Within HSE06@PBE, phosphorus incorporated on the oxygen sublattice (site 6 of 8) in ordered AlTa0.5Nb0.5O4 (Cm, no. 8) (6.25% P doping) is found to have a calculated largest energy gap near the Fermi level of 1.901 eV, a calculated highest occupied to lowest unoccupied eigenvalue gap of 1.660 eV, a total spin moment m_s of the cell of 1 μB and a largest local spin magnetic moment μ_spin of 0.254 μB.
Bromine incorporated on the oxygen sublattice (site 1 of 3) in a sheet of arsenic dioxide (AsO2) (1-in-16 replacement) was studied in optPBE-vdW (remark: doubtful), where its CBM depth below vacuum equals 6.2 eV.
Tellurium incorporated on the bromine sublattice (2-fold site) in Br3CdIn (Pnma, no. 62) (1-in-24 replacement) was studied in DFT (r2SCAN), where its total spin moment m_s of the cell equals 1 μB and its largest local spin magnetic moment μ_spin equals 0.266 μB.
Within DFT (r2SCAN), MgNbTi2 (110) (P4/mmm, no. 123) (4.7 Å thick film) is found to have a DOS within ~0.2 eV of E_F of 1.370 states/eV per atom.
A neutral vacancy on the oxygen sublattice (next to 2 Ir and 1 Ti) in IrO4Ti (Pmn2_1, no. 31) (48 atoms/cell) was studied in DFT (r2SCAN), where its mean outward relaxation of the nearest neighbours around the defect equals -0.002 angstrom and its maximum displacement of a host atom from its unrelaxed position equals 0.188 angstrom.
Tin incorporated on the antimony sublattice in Cu2LiSbSe4 (I-42m, no. 121) (1-in-4 replacement) was studied in BLYP, where its calculated largest energy gap near the Fermi level equals 0.318 eV and its calculated highest occupied to lowest unoccupied eigenvalue gap equals 0.000 eV.
Within HISS, ordered In0.25Ga0.75 (P4mm, no. 99) is found to have a DOS within ~0.4 eV of E_F of 0.336 states/eV per atom.
Within HSE12s, neutral oxygen in an interstitial position in Ag2MoPd9 (P4/mmm, no. 123) (24 atoms/cell) is found to have a DOS within ~0.4 eV of E_F of 0.468 states/eV per atom.